First-principles data

At the r²SCAN level, La8CoNiPt2 (P2/m) shows a principal component of the electric field gradient at the platinum site of -33.4 ×10²¹ V/m² and an asymmetry parameter of the electric field gradient at Pt of 0.70.
According to r²SCAN, Y12Co6Au intermetallic (Im-3) has a principal component of the electric field gradient at the yttrium site of -4.41 ×10²¹ V/m², an asymmetry parameter of the electric field gradient at Y of 0.47, a principal component of the electric field gradient at the cobalt site of 5.23 ×10²¹ V/m², an asymmetry parameter of the electric field gradient at Co of 0.75, a Co quadrupolar coupling magnitude of 53.1 MHz and a highest NQR transition frequency for Co of 10.7 MHz.
At the r2SCAN+rVV10 level, tantalum platinum telluride (TaPtTe2) (P2_1/c) shows a principal component of the electric field gradient at the platinum site of 22.5 ×10²¹ V/m² and an asymmetry parameter of the electric field gradient at Pt of 0.36.
At the r²SCAN level, CaPt2Ga5 intermetallic (Immm) shows a principal component of the electric field gradient at the platinum site of 8.67 ×10²¹ V/m² and an asymmetry parameter of the electric field gradient at Pt of 0.35.
At the r²SCAN level, NbVPt2 (P4/mmm) shows a principal component of the electric field gradient at the niobium site of 0.28 ×10²¹ V/m², a Nb quadrupolar coupling magnitude of 2.13 MHz and a highest NQR transition frequency for Nb of 0.355 MHz.
At the r2SCAN+rVV10 level, niobium platinum telluride (Nb2PtTe6) (C2/m) shows a principal component of the electric field gradient at the platinum site of 7.01 ×10²¹ V/m² and an asymmetry parameter of the electric field gradient at Pt of 0.53.
At the r2SCAN+rVV10 level, Rb4AuOBr (I4mm) shows a principal component of the electric field gradient at the gold site of -1.04 ×10²¹ V/m², an asymmetry parameter of the electric field gradient at Au of 0.00, an Au quadrupolar coupling magnitude of 13.7 MHz and a highest NQR transition frequency for Au of 6.87 MHz.
According to r²SCAN, potassium gold oxide (K8Au6O) (R-3) has a principal component of the electric field gradient at the gold site of -15.8 ×10²¹ V/m², an asymmetry parameter of the electric field gradient at Au of 0.22, an Au quadrupolar coupling magnitude of 209 MHz and a highest NQR transition frequency for Au of 105 MHz.
At the r2SCAN+U+rVV10 level, sodium copper mercury bromide (Na2CuHgBr6) (P1) shows a principal component of the electric field gradient at the mercury site of -38.6 ×10²¹ V/m² and an asymmetry parameter of the electric field gradient at Hg of 0.09.
According to r²SCAN, Ba2PtGa3 intermetallic (Fmmm) has a principal component of the electric field gradient at the platinum site of 30.7 ×10²¹ V/m² and an asymmetry parameter of the electric field gradient at Pt of 0.42.
According to r2SCAN+rVV10, Rb4AgAuSb2 (C2/m) has a principal component of the electric field gradient at the gold site of -48.1 ×10²¹ V/m², an asymmetry parameter of the electric field gradient at Au of 0.02, an Au quadrupolar coupling magnitude of 636 MHz and a highest NQR transition frequency for Au of 318 MHz.
According to r²SCAN, calcium gold germanide (CaAuGe2) (Cmcm) has a principal component of the electric field gradient at the gold site of -13.3 ×10²¹ V/m² and an asymmetry parameter of the electric field gradient at Au of 0.04.